* short-circuited W(110)/wurtzite AlN(0001)/W(110) capacitor, 8 cation planes thick, bcc W strained to fit the film, abrupt single-domain model, polarized from bottom to top, with one N vacancy in the layer of cation plane 2 from the bottom, one per 42 Å², neutral cell: RPBE on r2SCAN+rVV10 geometries (remark: not checked against measurements) formation energy of a vacancy with respect to N$_2$ at 0 K, without correction 4.05 eV
* shorted FeCAP made of (001)-oriented Pca21 Hf$_{0.5}$Zr$_{0.5}$O$_2$ and Mo(110) electrodes, 8 cation planes thick, ordered alloy, bcc Mo strained to fit the film, abrupt single-domain model, polarization counted from cubic fluorite, polarized from bottom to top, with one O vacancy between cation planes 7 and 8 from the bottom, on a site that is threefold in the bulk, one per 79 Å², neutral cell: LDA on r2SCAN+rVV10 geometries (remark: not checked against measurements) formation energy of a vacancy with respect to O$_2$ at 0 K, without correction 6.05 eV
* polar o-phase (Pca21) Hf$_{0.5}$Zr$_{0.5}$O$_2$ (111) layer between two grounded Pt (111) contacts, 6 cation planes thick, ordered alloy, fcc Pt strained to fit the film, abrupt single-domain model, polarization counted from cubic fluorite, polarized from bottom to top, with one O vacancy just above cation plane 4 from the bottom (by its place in the cubic fluorite), on a site that is threefold in the bulk, one per 45 Å², neutral cell: PBEsol on r2SCAN+rVV10 geometries (remark: not checked against measurements; an electrode reconstructed; includes a local reversal of the film's polarization; the defect may be spread over several sites; includes a change in the film far from the defect; includes a slide or shear of the stack; includes the electrode's rearranging) formation energy of a vacancy with respect to O$_2$ at 0 K, without correction 3.48 eV
* shorted FeCAP made of (111)-oriented Pca21 Hf$_{0.5}$Zr$_{0.5}$O$_2$ and Ru(0001) electrodes, 6 cation planes thick, ordered alloy, hcp Ru strained to fit the film, abrupt single-domain model, polarization counted from cubic fluorite, polarized from bottom to top, with one O vacancy just under cation plane 6 from the bottom (by its place in the cubic fluorite), on a site that is fourfold in the bulk, one per 45 Å², neutral cell: r2SCAN+rVV10 (remark: not checked against measurements; the vacancy moved to another sort of site, and these values are for that one) formation energy of a vacancy with respect to O$_2$ at 0 K, without correction 4.16 eV, ΔN$_e$ (Bader, defect to bottom electrode's own atoms) -0.01, number of electrons donated by the defect to the top electrode's own atoms (Bader analysis) 0.88